Within rev-vdW-DF2, the reaction Cu(P(CH3)3)(Cp)* → Cu(P(CH3)3)* + (Cp)* on Al-terminated θ-CuAl2(001) precovered with 3.3 (Cp) per nm² (slab cell with a surface area of 1.83 nm²) (remark: the barrier may be far too high, as the path may not begin at the reactant's lowest pose; the surface itself rearranges; the layer rearranges into a higher form than its reference, and a lower one may exist; the search may have missed a lower arrangement of the layer) is found to have a Cu-C distance in the transition state (breaking bond) of 2.72 Å, a magnitude of the transition state's imaginary frequency (rigid slab) of 42 cm-1, a net Bader charge on the adsorbate in the transition state of -0.77 e and a zero-point correction to the forward barrier of 0.01 eV.